Calculated properties

Formula; Space group; Case; Method; Remark; Result
In-Ga-Zn oxide (amorphous, 2:1:1 metal atomic ratio); -; "In atom (neighbours O at 2.08, 2.10, 2.12 and 2.38 Å; nearest metal Ga at 3.13 Å; 1.92 Å from the defect) with the most spin in its sphere at an O vacancy with one H 2.3 Å away (charge 0; as H on metal; the missing O was bonded to 4 In; the metals nearest to the vacant site are In at 1.9 Å, In at 2.3 Å, In at 2.6 Å, In at 2.8 Å and In at 3.5 Å)"; HSE06 on r2SCAN geometries; "not checked against measurements; a learned potential made the glass; this method's Ga and In couplings were 30 to 70% too small in two measured radicals; the isotropic part lacks core polarization; this form is never the stable one in HSE06"; "Fermi contact term for ¹¹⁵In 3417 MHz; principal value of A(¹¹⁵In) with the smallest magnitude 3324 MHz; second-strongest principal hyperfine coupling to the indium-115 nucleus 3327 MHz; largest-magnitude principal value of the ¹¹⁵In hyperfine tensor 3599 MHz"
added hydrogen atom in amorphous TaC; -; in one cell, at the highest saddle of the easiest endless path, with nearby atoms C 1.76, Ta 1.83, Ta 1.92 Å away; r²SCAN; a learned potential made the glass; "lowest of three H normal-mode frequencies (imaginary), host fixed 677 1/cm; H vibrational frequency (host atoms fixed, middle of three modes) 1002 1/cm; highest of the three H vibrational frequencies with host atoms fixed 1494 1/cm"
Si-site Mn at the (113) twin boundary in the C54 phase of TiSi2; -; areal solute density 1/0.72 nm⁻², indices referred to a cell with a < b < c; GGA-PBEsol; not checked against measurements; ΔE_seg for the lowest-energy segregation site, bulk TiSi2 substitutional reference (negative = attractive) -2.38 eV
hydroxylated m-ZrO2(001) (7.5 μ-OH per nm²); -; band of the O-H stretch of OH bonded to two Zr (4 modes per cell) at the reacting site before the step O-H* + HfCl4 → O-HfCl3* + HCl, lateral cell size 1.1 nm²; rev-vdW-DF2; such values missed their lab check in r2SCAN+rVV10; harmonic band position averaged over modes with intensities as weights 3687 1/cm
Hf; P63/mmc; Pt on Hf's site; optB86b-vdW on r2SCAN geometries; not checked against measurements; dissolution energy of Pt, referenced to bulk Pt -1.22 eV
gaseous La(NH2)(OEt)2⁺; -; doublet, cation of: amidodiethoxolanthanum; ωB97X-D3(BJ); -; "interatomic distance d(La-N) 2.676 Å; La–O distance (center to ligand) 2.105 Å; nitrogen–lanthanum–oxygen angle 96 deg; angle O-La-O 111 deg"
reaction Ru(hfac)2(CO)2* → Ru(hfac)(CO)2* + hfac* on Ru(0001) precovered with 23.9 B per nm²; -; 1.59 nm² cell, hfac: hexafluoroacetylacetonate; harmonic transition-state theory on rev-vdW-DF2; "this method missed its lab check on clean surfaces' barriers; the surface itself rearranges; the search may have missed a lower arrangement of the layer; only an estimate, as no saddle converged; may be too fast, as any rise to the separated fragments isn't counted"; "log10(k_f/s⁻¹) at 200 °C 2.5; log10(k_f/s⁻¹) at 300 °C 4.6; log10(k_f/s⁻¹) at 400 °C 6.1; log10 of the reactive sticking coefficient at 300 °C -5.4"
wurtzite GaN with 16.7% Zn and 16.7% Ti on the cation sublattice; -; ε = 0% (biaxial), (0001) film, Ga32Zn8Ti8N48 SQS supercell, collective wurtzite-to-wurtzite inversion via the layered-hexagonal geometry; GGA-PBEsol; not checked against measurements; "activation barrier for ferroelectric switching 385.3 meV per formula unit; energy offset of the reversed-polarization state from the starting state, without dopant migration -0.6 meV per formula unit; spontaneous polarisation along c, taken as half the switched charge 130.0 μC cm⁻²"
low-cristobalite SiO2(101) (single-silanol coverage: 4.9 nm⁻²); -; "band of the Si-O stretch of O bonded to Ru and Si (mixed with the bend of OH bonded to Ru and Si; one mode per cell) at the reacting site after the step O-Ru(EtCp)* + N2H4 → O-Ru(NHNH2)* + EtCpH (earlier: Ru(EtCp)(dmpd) binds at O-H and loses dmpd as Hdmpd; dmpd = 2,4-dimethylpentadienyl), lateral cell size 1.6 nm²"; GGA-PBEsol; "such values missed their lab check in r2SCAN+rVV10; the product may have lower forms"; harmonic frequency 993 1/cm
a-Ga-Zn-O (cation ratio Ga:Zn = 2:1); -; "Zn atom (neighbours O at 1.96, 2.01, 2.11, 2.15 and 2.30 Å; nearest metal Ga at 2.86 Å; 4.2 Å from the defect) at an O vacancy holding one H (charge 0; as H on metal; the missing O was bonded to 2 Ga and 1 Zn; nearest metals Ga at 1.8 Å, Ga at 1.9 Å, Zn at 3.3 Å, Ga at 3.3 Å and Ga at 3.3 Å)"; HSE06 on r2SCAN geometries; "a learned potential made the glass; the structure isn't a minimum in HSE06; it may ionize in a larger cell; this form is never the stable one in HSE06"; "s-orbital spin population in the atom's PAW sphere 0.003 electrons; p-electron spin moment of the atom within its PAW sphere 0.001 electrons; d spin density integrated over the atom's PAW sphere 0.000 electrons"
hydroxylated (0001) slab of hexagonal La2O3 (OH coverage: 10.0 nm⁻²); -; "O atom (bonded to H and C, and to La of the surface; donating an H bond to O) of intact adsorbed acetylacetone (enol), coverage 0.83 × 10¹⁴ cm⁻²"; r2SCAN ΔSCF on r2SCAN+rVV10 geometries; "not checked against measurements; one of several forms of this termination; the surface is metastable, as it has a lower form; at best metastable, as a reacted form is lower; a bond of the surface opens; a little less sure, as it converged slowly"; "O 1s core-level shift (CLS) vs. O bonded to H and C in gas-phase Hacac -3.06 eV; final-state (screening) part of the O 1s shift (relative to O bonded to H and C in gaseous Hacac) -1.28 eV"
zinc-blende gallium arsenide; F-43m; substitutional zinc on the gallium site neighboring interstitial hydrogen, charge 0, atom: As with 1 Zn at 2.38 Å and 3 Ga at 2.44 Å, 2.4 Å from the defect; r²SCAN; -; "ground-state Bader charge of As -0.69 e; Bader charge difference Δq of As (defective minus pristine crystal) -0.02 e"
reaction Ir(cod)(Cp)* → Ir(Cp)* + cod* on Ir(211) precovered with 1.6 (Cp) per nm²; -; 1.82 nm² cell, cod: 1,5-cyclooctadiene; harmonic transition-state theory on optB88-vdW//rev-vdW-DF2; "the same calculation in rev-vdW-DF2 missed its lab check on clean surfaces' barriers; an adsorbate's ring lies on the surface, and has nearly left its metal; the barrier may be far too high, as the path may not begin at the reactant's lowest pose; the path may rise further; only an estimate, as no saddle converged; may be too fast, as any rise to the separated fragments isn't counted"; "log10(k_f/s⁻¹) at 200 °C -13.9; log10(k_f/s⁻¹) at 300 °C -8.9; log10(k_f/s⁻¹) at 400 °C -5.4"
the gas-phase protolysis Ti(NH2)2Br2 + NH3 → Ti(NH2)3Br + HBr; -; -; PBE0-D3(BJ)//ωB97X-D3(BJ); the same calculation in ωB97M-V missed its lab check on transition metals' reaction enthalpies; reaction enthalpy ΔH_r (298 K) 81.1 kJ/mol
wurtzite GaN with 8.33% Mg and 8.33% Si on the cation sublattice; -; ε = +2% (biaxial), (0001) film, Ga40Mg4Si4N48 SQS supercell, collective wurtzite-to-wurtzite inversion via the layered-hexagonal geometry; GGA-PBEsol; not checked against measurements; "activation barrier for ferroelectric switching 420.1 meV per formula unit; energy offset of the reversed-polarization state from the starting state, without dopant migration 2.0 meV per formula unit; spontaneous polarisation along c, taken as half the switched charge 127.0 μC cm⁻²"
Pca2₁ HfO2 with 6.25% Gd on cation sites, compensated by vacancies on 1.56% of O sites; -; (001)-oriented film at +3% epitaxial strain, biaxial, one Hf30Gd2O63 special quasirandom structure, uniform switching through the Pbcm phase, oxygen ions passing through the cation planes; DFT-LDA; not checked against measurements; "activation barrier for ferroelectric switching 153.0 meV per formula unit; energy offset of the reversed-polarization state from the starting state, without dopant migration 4.6 meV per formula unit; spontaneous polarisation along c, taken as half the switched charge 69.3 μC cm⁻²"
Al3Hf; I4/mmm; isolated [001] nanowire with a diameter of 0.94 nm, made, D0₂₂ phase, 36 atoms per 1D cell, Al27Hf9, 300 K, j ∥ wire axis; PBEsol + non-self-consistent spin-orbit coupling on rescaled r2SCAN geometries; "not checked against measurements; partly reconstructed from the ideal cut; a lower structure may have been missed"; "conductance in the ballistic limit (Fermi energy shifted by -0.2 eV) 1.87 G₀; conductance in the ballistic limit (Fermi energy shifted by -0.1 eV) 2.16 G₀; conductance in the ballistic limit (Fermi energy shifted by +0.1 eV) 1.33 G₀; conductance in the ballistic limit (Fermi energy shifted by +0.2 eV) 1.76 G₀"
Ta(NtBu)(NEt2)3 adsorbed on Si0.5Ge0.5(100), with OH on each dimer's Si and H on its Ge, on alternate sides of the row; -; non-dissociative adsorption, θ = 0.41 nm⁻²; r2SCAN+rVV10; "not checked against measurements; one random arrangement of the alloy"; E_ads (negative for stable adsorption) -1.14 eV
atomic carbon occupying a subsurface interstice of silicon/titanium-terminated Ti5Si3(0001); -; C areal density 2.1 nm⁻², energetically preferred site between 2.15 and 4.3 Å deep; rev-vdW-DF2; -; "Δz of C from the topmost clean-surface atoms (positive outward) -3.85 Å; C–Ti nearest-neighbour distance 2.15 Å; Bader charge of the carbon atom -1.82 e"
beta-Ga2O3; C2/m; In on Ga's site next to a vacancy of O, charge +1, spin 1/2, on the Ga site with 4 O at a mean 1.84 Å and the O site with 3 Ga at a mean 1.91 Å, about Cs symmetry, nucleus: O with 4 Ga at 1.92 to 2.08 Å, 3.99 Å from the atom with the most spin; DD-PBE0 on HSE06 geometries; "this charge is never the stable one; the sign means little, as η is near 1"; quadrupolar coupling constant χ of oxygen-17 -2.45 MHz
RuTi; Pm-3m; vacancy-mediated manganese diffusion, Ru-site substitutional–vacancy pair, vacancy also on the Ru site; RPBE on r2SCAN geometries; not checked against measurements; solute–vacancy binding enthalpy at 0 K (positive when the pair is bound) -0.04 eV
rearranged form of bare monoclinic HfO2(001), then modified (O replaced by 2 Cl: 0.9 per nm²); -; recoil ejection of Cl from the surface, kick along the outward normal to the Cl atom, which has 1 Cl-Hf bond to the surface and is outermost, 1.06 nm² cell at 0 K; r²SCAN; -; "Cl–Hf bond length to the surface before the recoil 2.38 Å; Bader charge on the kicked Cl atom before the kick -0.65 e; pre-recoil average Bader net charge of the hafnium atoms bonded to it 2.50 e"
crystalline Si3Ge (P-4m2) with 3.8×10²⁰ cm⁻³ of B impurities at 1.04% Si-site occupancy; -; ordered alloy, periodic neutral dopants, site beside 4 Si, r2SCAN lattice of the undoped material, site symmetry -42m, SOC not included; r²SCAN; not checked against measurements; calculated host bandgap before doping 0.553 eV
molybdenum mononitride (MoN); Pnma; Zn_i diffusion, setting with b shortest and a longest; optB86b-vdW on r2SCAN geometries; "not checked against measurements; the perfect host can distort, which makes this less sure"; "diffusion barrier along [010] 1.79 eV; migration barrier within the (100) plane 1.86 eV; migration energy for three-dimensional diffusion 2.78 eV; highest saddle-point energy along the Zn diffusion path relative to bulk Zn 9.01 eV"
the aqueous cleavage of the Si-P bond of Si(OH)3-PH2 (a cluster model of phosphorus-doped silicon) by water; -; 3 further explicit waters, in pure water, an alternative to the lowest path found, direct path with no adduct; DLPNO-CCSD(T)/CBS//B3LYP-D4 plus ωB97M-V/SMD solvation; this method missed its lab check; ΔG‡ at 25 °C (maximum rise in G from the reactants or any prior minimum) 117.3 kJ/mol
InP(001) 2×2 surface under H coverage; -; neutral O atom on P's site, each dimer carrying one hydrogen atom, supercell area 1.39 nm²; rev-vdW-DF2//r2SCAN+rVV10; "r2SCAN+rVV10 missed its lab check; a structure isn't fully relaxed"; segregation energy from the ninth atomic layer to the top atomic layer (a threefold site next to one anion) (negative if favourable) -0.43 eV
4H-SiC; P63mc; Ga on Si's site next to interstitial C, 4H polytype, charge -1, on the Si site with 4 C at 1.88 to 1.89 Å and the C site with 4 Si at 1.88 to 1.90 Å, atom: Ga with 5 C at 1.97 to 2.15 Å, part of the defect; HSE06 ΔSCF on r2SCAN geometries; such values missed their lab check, which had only other elements; Ga 2p core-level binding energy shift relative to substitutional Ga on the Si site in charge state -1 0.61 eV
N_O near the a-Al2O3/a-InGaZn4O7 interface; -; at a depth of 2.3 Å in amorphous Al2O3 from interface 1, 4-fold coordinated by Al; r²SCAN; "one site in one model; shallow levels aren't counted; includes a wider rearrangement of the stack"; "thermodynamically stable charge state with E_F at the valence band maximum of amorphous InGaZn4O7 4 e; equilibrium charge state at E_F = E_C in a-InGaZn4O7 -1 e"
dissociation of adsorbed TiO(CH3CH(CH3)O) into adsorbed TiO and adsorbed CH3CH(CH3)O on N/Ti-terminated TiN(100); -; -; rev-vdW-DF2; this method missed its lab check; activation barrier relative to the adsorbed reactant 1.85 eV
reaction NiCp(NO)* → Ni(cyclo[CCHCHCHCH])(NO)* + H* on Si-terminated NiSi2(111) precovered with 5.2 I per nm²; -; simulation cell of 1.15 nm² in the surface plane; optB88-vdW//rev-vdW-DF2; the same calculation in rev-vdW-DF2 missed its lab check on clean surfaces' barriers; transition-state energy referenced to the vapour-phase reactant 0.51 eV
clean rutile TiO2(110); -; reaction TiCl4 → TiCl3* + Cl* (dissociative adsorption), 1.15 nm² slab cell; r2SCAN+rVV10; "this method missed its lab check on barriers; no saddle was found; sensitive to the slab's thickness; the barrier from the intact adsorbed state is unknown"; activation barrier from the start of the path 0.00 eV
polar tetragonal (P4mm) BaTiO3(001) slab between the (001) faces of two short-circuited platinum electrodes; -; 17 cation planes thick, ending in TiO2, fcc Pt strained to fit the film, abrupt single-domain model, with Sn in place of all the outermost cations at its top interface, polarized toward the top interface, reached by spontaneous reversal from the opposite polarity; r2SCAN+rVV10; "not checked against measurements; carriers spilled into the film in r2SCAN+rVV10, so barriers and fields reflect a pinned band edge, not the interface in the reference capacitor"; shift of the top interface's electron barrier from the stoichiometric interface's (with the stoichiometric capacitor polarized the opposite way) 1.27 eV